Calculated properties

| crystal | symmetry | case | method | remark | result |
|---|---|---|---|---|---|
| monoclinic ScCoBC | Pm, #6 | Pm-ordered, unlike-pair fraction 33% | HSE06 | - | theoretical band gap 0.00 eV |
| trigonal Mn₅NiCu₄ | P3m1, #156 | - | SevenNet-0 (machine-learned potential) | not the ground state | lowest optical phonon at the zone centre (negative if imaginary) 38.49 cm⁻¹ |
| Ag4Bi | C2/m | - | PET-MAD-S 1.6 (machine-learned potential) | without LO-TO splitting | highest zone-center phonon frequency 127 cm⁻¹ |
| triclinic C₆H₁₀N₄O | P1̄, #2 | P = 0.5 GPa | DD-RSH-CAM | - | theoretical smallest direct gap 7.492 eV |
| trigonal Co₃Pd₂Ge₃ | P3m1, #156 | using the Co₃Pd₂Ni₃ cell parameters | HSE06 | - | net magnetic moment 0.59 μB per atom |
| In3AuAl3Ge2 | P-62m | - | MACE-MPA-0 (machine-learned potential) | without LO-TO splitting | highest zone-center phonon frequency 207 cm⁻¹ |
| Ag2BiTlSe4 | C2/m | - | r2SCAN | - | density 8.169 g/cm³; mean distance to the nearest neighbour 2.839 Å; lattice constant a 13.38 Å; lattice constant b 4.098 Å; lattice constant c 7.117 Å; β of the conventional cell 100.1 ° |
| trigonal ordered BaI₁.₅Br₀.₅ | P3̄m1, #164 | - | PBEsol | - | formation energy -1.99 eV per atom |
| Y3CuS6 | P-1 | - | r2SCAN | doubtful: the gap is so narrow that the bands may be inverted | hole mass (harmonic mean over directions) 0.524 m_e |
| rhombohedral TiHfCN | R3m, #160 | - | PBEsol+DMFT | - | theoretical band gap 0.00 eV |
| wakefieldite (YVO₄) | - | -2% biaxial strain parallel to (100) | HSE06 | doubtful: two programs disagree under PBEsol | energy relative to the unstrained cell 12.25 meV/atom |
| monoclinic Ag₃LaGa₂O₆ | C2/m, #12 | +2% uniaxial deformation along [100], cell otherwise fixed | PBEsol | doubtful | hole mass (harmonic mean over directions) 1.457 m_e |
| Pb4SSe2Te | Cmmm | - | GFN1-xTB (tight binding) | - | volume 26.1 Å³ per atom |
| LaCdIn | P63mc | - | PBEsol | - | formation energy -0.53 eV per atom |
| CdHgZn2S4 | I-42m | - | PBEsol | - | mean electron effective mass 0.11 electron masses |
| NiSbO2 | C2221 | spins alternating (100) planes | PBEsol | - | volume 13.2 Å³ per atom |
| trigonal Sn₃Se₂Te | P3̄m1, #164 | - | rev-vdW-DF2 | without LO-TO splitting | highest zone-center phonon frequency 148 cm⁻¹ |
| monoclinic BaMg₂Si₂O₇ | C2/c, #15 | under uniaxial strain of +1% in the [100] direction | GW (G₀W₀@r2SCAN) | - | theoretical smallest direct gap 7.336 eV |
| triclinic C₄H₅N₃O₅ | P1̄, #2 | - | LDA | - | mean electron effective mass 4.94 electron masses |
| orthorhombic CoPt₂ | Immm, #71 | +−+− spin arrangement | vdW-DF2 | - | density of states within about 0.4 eV of the Fermi level 1.473 states/eV per atom; largest spin moment on one atom 1.922 μB; energy relative to the parallel start 54.59 meV per Co atom |
| trigonal Ag₂InGaO₄ | P3̄m1, #164 | - | WC | - | volume 13.3 Å³ per atom |
| rhombohedral LuSiO | R3̄m, #166 | - | PBEsol | - | hole mass (harmonic mean over directions) 0.543 m_e |
| tetragonal Ru₂RhNiAl₄ | P4mm, #99 | - | PBEsol | without LO-TO splitting | highest zone-center phonon frequency 397 cm⁻¹ |
| BaIrPtO6 | P312 | - | LDA | - | net magnetic moment 0.26 μB per atom |
| orthorhombic NbV₂Sn | Ama2, #40 | - | MS1 | doubtful: it includes the strain energy of another functional's geometry | formation energy -0.16 eV per atom |
| tetragonal CoPt₂Zn | P4mm, #99 | - | PBEsol | - | formation energy -0.16 eV per atom |
| hexagonal Ti₄AuAsP₂ | P6̄m2, #187 | - | vdW-DF-cx | - | density of states within about 0.2 eV of the Fermi level 0.831 states/eV per atom |
| orthorhombic Sc₆IrCo₅ | Cmmm, #65 | - | r2SCAN | - | density of states within about 0.4 eV of the Fermi level 0.475 states/eV per atom; spin polarisation near the Fermi level -11.40 %; largest spin moment on one atom 1.142 μB |
| monoclinic In₅Te₆ | C2/m, #12 | -3% biaxial strain parallel to (010) | LDA | - | theoretical band gap 0.00 eV |
| orthorhombic HfGeW₂Si₂ | Amm2, #38 | - | TM | doubtful: it includes the strain energy of another functional's geometry | formation energy -0.07 eV per atom |
| ZnPd2Ag | Fm-3m | - | AM05 | - | density of states within about 0.2 eV of the Fermi level 0.185 states/eV per atom; mean Fermi velocity 9.604 10⁵ m/s |
| cubic Cu₃BiS₄ | P4̄3m, #215 | - | PBEsol | - | density of states within about 0.2 eV of the Fermi level 0.610 states/eV per atom |